With PBE+D3(BJ), we obtain for ClPSi (P1) (+0.8% [001] uniaxial strain) (remark: doubtful: it relaxed to a cell whose proportions differ from the given one's by over 8%) an electron effective mass of 0.89 electron masses. With DFT-LDA, we obtain for ordered In₁.₅Al₀.₅O₃ (R3) ((0001) plane strained biaxially by +1.6%) an electron effective mass of 0.17 electron masses. Calculations on ordered Zr₁.₅Ti₀.₅O₃S (Pm) with rSCAN (remark: doubtful) yield an electron effective mass of 2.88 electron masses. With PBE+U, we obtain for WMoO6 (Imma) (remark: doubtful) an electron effective mass of 0.26 electron masses.